First-principles data

Formula & Space group & Case & measured & Functional & Remark & Result \\
\hline
Nb4VC5 & R-3m & +1% biaxial strain in the (11-20) plane & - & RPBE & - & DOS within ~0.2 eV of E$_{F}$ 0.429 states/eV per atom \\
Sc2GaAlO6 & P-6m2 & at 16 GPa & - & hybrid DFT (HSE06) & - & theoretical VBM–CBM gap 5.7 eV \\
cubic KCdF$_{3}$ & - & - & - & DFT (PBEsol) & - & a-axis lattice constant 4.397 Å; calculated density 4.073 g/cc; ⟨d$_{NN}$⟩ 2.381 Å \\
HgZn7Te8 & Pm & - & - & DFT (r2SCAN) & - & conduction-band effective mass 0.10 mₑ \\
Zn$_{4}$InScO$_{7}$ & P6$_{3}$/mmc, no. 194 & (0001) biaxial strain, ε = +3% & - & DFT (r2SCAN) & - & conduction-band effective mass 0.23 mₑ \\
K$_{3}$ScCl$_{6}$ & Fm$\bar{3}$m, no. 225 & - & - & BLYP & - & theoretical VBM–CBM gap 3.9 eV \\
Sn$_{2}$SiGe$_{3}$ & Cm, no. 8 & under uniaxial strain of +1% in the [010] direction & - & DFT (PBEsol) & - & mean atomic volume 26 Å³/atom \\
CdCl$_{2}$ & R$\bar{3}$m, no. 166 & - & a = 3.844, c = 17.489 Å (C19) & PBE+D3(BJ) & doubtful & cell parameter along the c axis 17.46 Å \\
Al$_{3}$V$_{3}$N$_{8}$ & R$\bar{3}$m, no. 166 & (0001) biaxial strain, ε = -3% & - & DFT (PBE) & - & E(ε) − E(0) 24.35 meV/atom; mean in-plane stress (negative in compression) -13.30 GPa \\
PbCaZr$_{2}$O$_{6}$ & P4/mmm, no. 123 & - & - & SevenNet-0 (machine-learned potential) & - & formation energy per atom -2.8 eV/atom \\
Ni$_{2}$SSe & R$\bar{3}$m, no. 166 & - & - & DFT (PBEsol) & without LO-TO splitting & highest phonon wavenumber at q = 0 (without LO–TO splitting) 273 cm-1 \\
CoPt$_{3}$Si$_{4}$ & Pm, no. 6 & - & - & DFT (LDA) & - & DOS within ~0.2 eV of E$_{F}$ 0.276 states/eV per atom \\
Ni$_{2}$GeSi & Pmc2$_{1}$, no. 26 & under uniaxial strain of -3% in the [100] direction & - & MACE-MPA-0 (machine-learned potential) & - & mean atomic volume 13 Å³/atom \\
BaMnSb$_{2}$ & I4/mmm, no. 139 & +1.5% [110] uniaxial strain, lateral dimensions fixed & - & AM05 & - & magnetic moment per atom 0.0 Bohr magnetons per atom \\
YPb$_{3}$ & Pm$\bar{3}$m, no. 221 & - & formation enthalpy = -112.1 kJ/mol (direct isoperibol calorimetry) & rSCAN & doubtful: it includes the strain energy of another functional's geometry & formation energy per atom -0.4 eV/atom \\
Ru$_{5}$Ni & P$\bar{3}$m1, no. 164 & - & - & DFT (PBEsol) & - & mean atomic volume 13 Å³/atom \\